Computed values

compound	space group	system	expt.	theory	formation energy [eV per atom]
MoTeSe	R3m, #160	-	-	r2SCAN+rVV10	-0.5
ZrMoC2	R3m	-	-	r²SCAN	-0.5
Au4ZrHf	P4/mmm, #123	no spin	-	r²SCAN	-0.6
Sc6Os6Ge4BAs	P-62m	-	-	r²SCAN	-0.7
Sr3Mg6Sn2Si3	P63/m	-	-	r²SCAN	-0.4
Bi3Ca2Ba	P63/mcm, #193	-	-	rev-vdW-DF2	-0.8
GaCs3O3	C2/m, #12	-	-	r2SCAN+U	-1.8
Be5Se4S	P-4m2	-	-	r2SCAN+rVV10	-1.0
BiSr3F4	P4/mmm, #123	-	-	r²SCAN	-3.5
AuCuSiSe3	Cc, #9	-	-	r2SCAN+rVV10	-0.3
Mg4Se3S	R3m, #160	-	-	r2SCAN+rVV10	-1.5
MgZnSc6Ti8N16	P222	-	-	r²SCAN	-1.8
Sn2PbS5	Cmcm, #63	-	-	r2SCAN+rVV10	-0.5
Na3CN5	Pm-3m, #221	-	-	r²SCAN	-0.4
caesium iodate (CsIO3)	Pmn21, #31	-	CsIO3 (phase not stated): formation enthalpy -525.9 kJ/mol, or -1.09 eV/atom (298 K)	r²SCAN	-1.0
Nb2Bi4SrO11Te	Pmc21, #26	-	-	r²SCAN	-2.1